DFT results

Calculations on the initial uptake of HfCl4 after the inhibitor aniline (100 Pa; a layer with a one-molecule gap in each cell wherever it stays) on OH-terminated Cu2O(100) (5.6 bridging groups per nm², a model for native Cu oxide) relative to OH-terminated amorphous SiO2 (4.1 groups per nm²) (precursor partial pressure 10 Pa) with transition-state theory on optB88-vdW//r2SCAN+rVV10 (no better than guessing on published processes) (remark: r2SCAN+rVV10 missed its lab check on sticking probabilities; first steps on ideal surfaces, not a film's selectivity; one patch of a glass that a learned potential made; the slab has a lower form; this approach missed its lab check on selectivity; uptake on oxidised Cu may be too low) yield an orders of magnitude in uptake-rate ratio, oxidized Cu over SiO2, at 150 °C of 0.0, an orders of magnitude in uptake-rate ratio, oxidized Cu over SiO2, at 250 °C of -0.1 and an orders of magnitude in uptake-rate ratio, oxidized Cu over SiO2, at 350 °C of -0.2.